DFT results

r²SCAN run on AuHfF6 (I4/mmm) finished: net magnetic moment = 0.12 μB/atom
r²SCAN run on orthorhombic PtNiFe6 (#65) finished: net magnetic moment = 2.32 μB/atom
r2SCAN+rVV10 run on triclinic CoLu6Br10 (#2) finished: net magnetic moment = 0.06 μB/atom
r2SCAN+rVV10 run on rhombohedral Pa2H2SeS2 (#166) finished: net magnetic moment = 0.29 μB/atom